Computed values

Ba₄SnH₁₀ in I4/m, #87 by BEEF-vdW → theoretical energy band gap 1.5 eV
NaAuTe2 in C2/m, -1% biaxial strain in the (001) plane by DFT (PBEsol) → theoretical energy band gap 0.0 eV
KIBr₆ in P-1, #2 by r2SCAN meta-GGA (remark: doubtful) → hole effective mass (harmonic mean over directions) 1.235 m_0
Fr₃YLu₂S₆ in C2/m, #12, at 2 GPa by DFT (PBEsol) → cell volume per atom 27 Å³ per atom
MoWC₂ in P-6m2, #187 by MACE-MPA-0 (machine-learned potential) → elastic stiffness c44 164.4 GPa, νH 0.299, aggregate compressional wave velocity VP 7.510 km s⁻¹, transverse acoustic velocity vT in polycrystalline form 4.022 km s⁻¹, Debye temperature from elastic constants 615.3 K
C₂₆H₂₆Cl₂N₂S₃ in P-1, #2 by rVV10 (remark: doubtful) → hole effective mass (harmonic mean over directions) 6.279 m_0
K₄Ag₃AuZr₂S₈ in C2, #5, +1.6% uniaxial strain along [001], other dimensions held by HSE06 hybrid DFT (remark: doubtful) → hole effective mass (harmonic mean over directions) 0.748 m_0
Ca₂SnO₄ in Pbam, #55, +1% biaxial strain in the (100) plane by HSE06 hybrid DFT → theoretical minimum vertical band gap 4.478 eV, strain energy per atom 1.980 meV per atom, mean in-plane normal stress in the tension-positive convention 2.637 GPa [experimental value: unstrained Ca2SnO4 (Pbam): band gap = 5.05 eV]
Al2B3N3P2 in I-4m2 by PET-OMat-S (machine-learned potential) → bulk modulus K 180 GPa
TlSe-type InGaSe₂, started as P4/ncc by WC → E_f -0.5 eV atom⁻¹
Ge₂As₂Te₅ in P-3m1, #164, +1.5% uniaxial strain along [0001], other dimensions held by r2SCAN+rVV10 → theoretical energy band gap 0.4 eV
CdZn₄O₅ in I4/mmm, #139 by SCAN+rVV10 (remark: doubtful: it includes the strain energy of another functional's geometry) → E_f -1.5 eV atom⁻¹
AgBiTe2 in R-3m, started as R-3m by vdW-DF3-opt2 → theoretical energy band gap 0.0 eV [experimental value: AgBiTe2 (rocksalt (B1), Fm-3m): band gap = 0.3 eV]
Zn2Pb2AsP2Sb in P1 by PET-MAD-S 1.6 (machine-learned potential) → minimum optical phonon frequency ω_min at the Γ point (imaginary modes negative) 52.98 1/cm
KNbO₃ in Pm-3m, #221 by DFT (PBEsol) → lowest photon energy hν with α ≥ 10 μm⁻¹ 2.390 eV, R at 589 nm 24.21 %, n(589 nm) 2.937, imaginary part of the refractive index at 589 nm 0.023, n(193 nm) 1.819 [experimental value: KNbO3 (Amm2): refractive index = 2.21 (single crystal)]
Ga3AlAs3Sb in R3m, +1.2% biaxial strain in the (0001) plane by PET-OMat-S+D3(BJ) (machine-learned potential) → strain energy per atom 3.012 meV per atom, mean in-plane normal stress in the tension-positive convention 1.605 GPa